DFT results

Crystal, Symmetry, Case, Method, Remark, Result
Pd4AuB, #15, -, r²SCAN, -, volume per atom 14 Å3/atom
RbBa2IrO6, #14, -, r²SCAN, -, volume per atom 17 Å3/atom
Co5Rh, #8, -, PBEsol, -, "max. atomic moment 1.77 Bohr magnetons; magnetization 1.53 T; magnitude of the spin polarization at the Fermi level 35 %; lowest energy among non-FM spin configurations, referenced to FM 45 meV per magnetic atom"
BeInAlTe4, #82, -, r²SCAN, -, "κL along a at 300 K (BTE, r2SCAN) 5.59 W/m-K; lattice thermal conductivity along the b axis at 300 K (BTE, r2SCAN) 5.59 W/m-K; lattice contribution to the c-axis thermal conductivity at 300 K from Boltzmann transport theory at the r2SCAN level 5.55 W/m-K; MFP below which phonons contribute 50% of κ_lat at 300 K (r²SCAN, BTE) 100.2 nm; directionally averaged lattice thermal conductivity κl at 300 K for a monoisotopic composition (Peierls–Boltzmann equation, r2SCAN) 5.70 W/m-K; four-phonon contribution to the total scattering rate of heat-carrying phonons at 300 K (BTE, r2SCAN) 6.1 %"
TbScGe, #139, -, PBEsol, 4f moments left out; the magnetic order is undecided, magnetic moment per atom 0.1 μ_B/atom
Ga3SiCN3, #6, -, r²SCAN, -, "κL along a at 300 K (BTE, r2SCAN) 121.89 W/m-K; lattice thermal conductivity along the b axis at 300 K (BTE, r2SCAN) 152.93 W/m-K; lattice contribution to the c-axis thermal conductivity at 300 K from Boltzmann transport theory at the r2SCAN level 125.49 W/m-K; MFP below which phonons contribute 50% of κ_lat at 300 K (r²SCAN, BTE) 809.2 nm; directionally averaged lattice thermal conductivity κl at 300 K for a monoisotopic composition (Peierls–Boltzmann equation, r2SCAN) 143.00 W/m-K; four-phonon contribution to the total scattering rate of heat-carrying phonons at 300 K (BTE, r2SCAN) 3.0 %"
(105)-oriented Sc2ZrN3 surface, #71, -, PBEsol, -, surface energy 1.8 J/m^2
K2BeSe2, #72, -, r²SCAN, -, formation enthalpy -1.2 eV atom⁻¹
Ag7Al3, #12, -, r²SCAN, -, ρ 8.40 g cm⁻³; energy relative to competing phases 29 meV per atom; cohesive energy 3.12 eV atom⁻¹; N(EF) 0.258 per eV per atom
In2As2Te5, #164, -, r2SCAN+rVV10, -, formation enthalpy -0.1 eV atom⁻¹
BaIn4Se7, #31, -, strained cells' stresses (r2SCAN+rVV10), -, longitudinal modulus used as AMSET input 35 GPa
ZnAl2O4 spinel, -, "gap: HSE06, wavelength: 589, thickness: 500", r²SCAN, -, calculated Kane parameter Ep for the transition across the lowest direct bandgap 8.32 eV